Simulation summary

HISS predicts that Pt on Si's site near the interface of SiO2 on Si(001) (model 3) (distance from interface 1 into the Si: 3.4 Å) (remark: one site in one model; shallow levels aren't counted) has a stable charge with the Fermi level at the VBM of Si of 0.00 e and a stable charge with the Fermi level at the CBM of Si of -1 e. HISS gives In on Si's site near the interface of HfO2 on Si(001) (3.0 Å into the Si from interface 1, the upper (001) face of Si against HfO2) (remark: one site in one model; shallow levels aren't counted) a stable charge with the Fermi level at the VBM of Si of 1 e and a stable charge with the Fermi level at the CBM of Si of -1 e. HISS predicts that a silicon vacancy (V_Si) in the vicinity of the Si(001)-Si$_{4}$O$_{5}$N$_{2}$ interface (depth 0.6 Å in Si (interface 2), 2 O + 2 Si coordination) (remark: one site in one model; shallow levels aren't counted; a nearby site is lower; a lower state of another sort isn't counted; the defect moves or rebonds away from this site; includes a wider rearrangement of the stack; its rebonding leaves an atom further out short of a bond) has a stable charge with the Fermi level at the VBM of Si of 0.00 e. r²SCAN gives a twofold-coordinated N with a dangling bond (bonded to two Si) near the Si$_{3}$N$_{4}$/Si(001) interface (distance from interface 1 into the Si: 0.6 Å) (remark: one site in one model; shallow levels aren't counted) a stable charge with the Fermi level at the VBM of Si of 0.00 e and a stable charge with the Fermi level at the CBM of Si of -1 e. HISS predicts that an O vacancy near the interface in HfO$_{2}$/SiO$_{2}$/Si(110) (a-SiO$_{2}$ on the top Si(110) face, 1.9 Å into the SiO$_{2}$ from interface 1, site coordination 2 Si) (remark: one site in one model; shallow levels aren't counted; the defect moves or rebonds away from this site) has a stable charge with the Fermi level at the VBM of Si of 2 e and a stable charge with the Fermi level at the CBM of Si of 0.00 e. HISS gives a silicon vacancy (V_Si) in the vicinity of the Si(001)-Si$_{2}$N$_{2}$O interface (2.3 Å into the Si from interface 1, at a site bonded to 4 Si) (remark: one site in one model; shallow levels aren't counted; a nearby site is lower; a lower state of another sort isn't counted; includes a wider rearrangement of the stack) a stable charge with the Fermi level at the VBM of Si of 2 e and a stable charge with the Fermi level at the CBM of Si of 0.00 e. HSE06 gives the Al$_{2}$O$_{3}$/Si(001) interface with As substituting the Si of a dangling bond backed by two Si and one O (in the silicon layer, 0.6 Å away from interface 2 with Al$_{2}$O$_{3}$, bottom (001) face) (remark: one site in one model; shallow levels aren't counted) a stable charge with the Fermi level at the VBM of Si of -1 e and a stable charge with the Fermi level at the CBM of Si of -2 e.